compound, space group, case, theory, total magnetic moment per atom [μB/atom]
Li3SbNi2O6, C2/m, C2/m order with 56% unlike pairs, LDA+U, 0.33
Sr2RuSnO6, C2/m, -, WC, 0.20